DFT results

* GdSc0.25Ti0.75O3 in #62, randomly mixed alloy: HSE computed E_gap 2.25 eV
* Sr0.75Ba1.25SiO4 in #62, randomly mixed alloy: HSE (remark: The cell didn't keep the structure that is given, since the atoms of one kind of site moved 0.26 Å together, so its values are those of a distorted form) computed E_gap 6.29 eV
* In0.75Ga0.25Se in P-6m2, random alloy: HSE computed E_gap 1.29 eV
* GeS2 in #137: r²SCAN+rVV10 computed E_gap 1.51 eV [expt.: GeS2 (phase not stated): band gap 3.4 eV]
* Fe0.25Cd0.75Se in #186, randomly mixed alloy: HSE computed E_gap 1.91 eV
* CdSi0.9Sn0.1As2 in #122, randomly mixed alloy: HSE computed E_gap 1.40 eV
* Fe0.25Zn0.75V2O4 in #88, randomly mixed alloy: HSE computed E_gap 2.21 eV
* Ag2.25Cu0.75PSe4 in #31, randomly mixed alloy: HSE computed E_gap 1.34 eV
* Mg0.5Ni0.5TiO3 in #148, randomly mixed alloy: HSE computed E_gap 4.48 eV
* Pb0.867Zn0.133Se in Fm-3m, random alloy: HSE computed E_gap 1.19 eV
* CuAlS0.75Se1.25 in I-42d, random alloy: HSE computed E_gap 2.57 eV
* Sc2S1.5Se1.5 in #70, randomly mixed alloy: HSE computed E_gap 1.65 eV